Computed values

r2SCAN gives monoclinic La3Sn2Si (space group C2/m) a current spin polarization (I_maj − I_min)/(I_maj + I_min) of 0.0 %. r2SCAN gives tetragonal LaY2Ge6 (space group P-4m2) a current spin polarization (I_maj − I_min)/(I_maj + I_min) of 0.0 %. r2SCAN predicts that rhombohedral Dy2SiTe (space group R-3m) has a current spin polarization (I_maj − I_min)/(I_maj + I_min) of 0.0 %. r2SCAN predicts that orthorhombic HfPtSi (space group Pnma) has a current spin polarization (I_maj − I_min)/(I_maj + I_min) of 0.0 %.